the molybdenum tungsten osmium telluride Mo3WOs2Te8 [P1, triclinic] was studied in mBEEF (remark: doubtful: it includes the strain energy of another functional's geometry), where its enthalpy of mixing ΔH_mix from the P-1 end members Mo2OsTe4 and W2OsTe4 equals -2.031 meV atom⁻¹.